adsorbed SF6 on alpha-cristobalite SiO2(101), 4.9 single SiOH/nm², adsorbed as the whole molecule, 0.61 per square nanometre; r2SCAN+rVV10; minimum non-bonding separation of adsorbate F from surface Si: 3.24 Å; largest Δr(S–F) upon adsorption: 0.006 Å